{"compound": "Nb6FeSn2", "space_group": "P31m", "system": "Pb_Sn, 1 in every 6 substituted", "method": "LDA", "near-Fermi-level density of states (DOS, window half-width ≈ 0.4 eV) [states/eV per atom]": 0.826}
{"compound": "Au2Ag7Ga2", "space_group": "C2/m", "method": "r2SCAN", "near-Fermi-level density of states (DOS, window half-width ≈ 0.4 eV) [states/eV per atom]": 0.261}
{"compound": "La2Pt3Zn2", "space_group": "P21/m", "system": "neutral La interstitial, 28-atom cell", "method": "PBEsol", "near-Fermi-level density of states (DOS, window half-width ≈ 0.4 eV) [states/eV per atom]": 0.534}
{"compound": "Zr8N7", "space_group": "C2/m", "system": "N_i^0, supercell size: 30 atoms", "method": "r2SCAN", "near-Fermi-level density of states (DOS, window half-width ≈ 0.4 eV) [states/eV per atom]": 0.331}
{"compound": "Pd4Au4Bi", "space_group": "C2/m", "method": "r2SCAN", "near-Fermi-level density of states (DOS, window half-width ≈ 0.4 eV) [states/eV per atom]": 0.371}
{"compound": "YB4", "space_group": "P4/mbm", "system": "Mo substituting for Y, 1 in 8", "method": "PBEsol", "near-Fermi-level density of states (DOS, window half-width ≈ 0.4 eV) [states/eV per atom]": 0.164}
{"compound": "In2TeSe", "space_group": "R-3m", "system": "neutral Te vacancy, 28-atom cell", "method": "rVV10", "near-Fermi-level density of states (DOS, window half-width ≈ 0.4 eV) [states/eV per atom]": 0.369}
{"compound": "Zr3TiN4", "space_group": "C2/m", "method": "PBEsol", "near-Fermi-level density of states (DOS, window half-width ≈ 0.4 eV) [states/eV per atom]": 0.372}
{"compound": "Hf2NbVN4", "space_group": "Cm", "system": "Va_V^0, supercell size: 32 atoms", "method": "HSE06", "near-Fermi-level density of states (DOS, window half-width ≈ 0.4 eV) [states/eV per atom]": 0.170}
{"compound": "SrRu2BGe2", "space_group": "P4/mmm", "method": "r2SCAN", "near-Fermi-level density of states (DOS, window half-width ≈ 0.4 eV) [states/eV per atom]": 0.364}
{"compound": "D022 titanium trialuminide", "space_group": "I4/mmm", "system": "Ru_Al (site 2 of 2), 1 in every 27 substituted", "method": "optPBE-vdW", "near-Fermi-level density of states (DOS, window half-width ≈ 0.4 eV) [states/eV per atom]": 0.519}
{"compound": "RhPt2Cu5", "space_group": "I4/mmm", "method": "LDA", "near-Fermi-level density of states (DOS, window half-width ≈ 0.4 eV) [states/eV per atom]": 0.835}